HSE run on hexagonal cesium auride (CsAu) (space group P6̄m2) finished: calculated smallest direct gap = 2.593 eV
PBEsol+D3(BJ) run on trigonal Cd₆S₅Se (space group P3m1) finished: calculated smallest direct gap = 0.624 eV
M08-HX run on sphalerite-type cadmium selenide, under uniaxial strain of +2% in the [110] direction finished: calculated smallest direct gap = 3.691 eV [expt.: unstrained CdSe (sphalerite, F-43m): band gap 1.7 eV (300 K, direct)]
GW (G₀W₀@r²SCAN) run on orthorhombic LaTeCl (space group Pnma) finished: calculated smallest direct gap = 2.028 eV
HSE run on BeAg2TiS4 (space group I-42m), -2% uniaxial strain along [100] finished: calculated smallest direct gap = 2.261 eV, energy relative to the unstrained cell = 1.006 meV/atom, uniaxial stress, positive in tension = -0.776 GPa
GW (G₀W₀@HSE06) run on IrTaO4 (space group I41md) finished: calculated smallest direct gap = 2.729 eV
HSE run on Ca3Zn5S5Se3 (space group P3m1) finished: calculated smallest direct gap = 2.275 eV
LDA run on CaAgSeCl (space group R-3m) finished: calculated smallest direct gap = 1.523 eV
HSE run on SiGe3 (space group I-42d) finished: calculated smallest direct gap = 1.218 eV
optB88-vdW run on monoclinic ordered Cd₀.₇₅Zn₀.₂₅Se₀.₇₅Te₀.₂₅ (space group Pm), ε_biax = -2.4% in the (010) plane finished: calculated smallest direct gap = 0.624 eV
GGA-PBEsol run on monoclinic Na₂YBiTe₄ (space group P2/m) finished: calculated smallest direct gap = 1.448 eV
DD-r²SCANH run on rhombohedral ordered ZnSi₀.₅Ge₀.₅Se₃ (space group R3), under uniaxial strain of -1.5% in the [0001] direction finished: calculated smallest direct gap = 1.216 eV
HSE run on monoclinic ordered Rb₀.₅K₀.₅O (space group C2/c), under uniaxial strain of +0.75% in the [001] direction finished: calculated smallest direct gap = 3.718 eV, energy relative to the unstrained cell = 0.117 meV/atom, uniaxial stress, positive in tension = 0.242 GPa
HSE run on K2CdPbO4 (space group P2/m) finished: calculated smallest direct gap = 2.373 eV
HSE run on SrCuInSe3 (space group P21/m) finished: calculated smallest direct gap = 1.099 eV
LDA run on Hf2ZrSnSe8 (space group P3m1), +2.4% shear strain between [11-20] and [0001] finished: calculated smallest direct gap = 0.902 eV